r2SCAN and PBEsol+U predicts that orthorhombic AgCrSnS4 (Imma) has a strongest infrared line of 289 cm-1, a strongest infrared line's intensity of 330 km/mol, a total infrared intensity of 1877 km/mol and a highest polar longitudinal frequency of 366 cm-1.